1. Si₃C (space group P3m1, no. 156): PBE unit cell dimension a 3.416 Å, c-axis lattice parameter 5.909 Å, theoretical density 2.677 g/cm^3, mean nearest-neighbor separation 2.037 Å, separation of the closest pair of atoms 1.930 Å
2. PbHgTe₂ (space group R3m, no. 160), 2D sheet, thickness of 3 layers: r²SCAN+D3(BJ) (remark: doubtful) electron affinity χ 4.75 eV